Simulation summary

crystal, symmetry, case, functional, result
TiNbO₄ (titanium niobium oxide), "I4̄m2, tetragonal", -, DFT-PBEsol, DOS within ~0.2 eV of EF 0.586 states/eV per atom; spin polarisation near the Fermi level 53.89 %; largest on-site spin moment 0.384 μB
TaTiGe₂Si₂(110) surface, "F222, orthorhombic", film thickness 8.4 Å, DFT (LDA), surface energy per unit area 2.4 J/m^2
ScGa₂AlO₆ (scandium gallium aluminum oxide), "R3, rhombohedral", -, DFT-PBE, calculated maximum bandgap in the neighbourhood of the Fermi energy 3.840 eV; calculated E_gap (HOMO-LUMO) 3.840 eV
intermetallic MnRu₃, "P6₃/mmc, hexagonal", "neutral Mn monovacancy, 24-atom supercell", DFT-PBEsol, DOS within ~0.4 eV of EF 1.003 states/eV per atom; spin polarisation near the Fermi level -2.34 %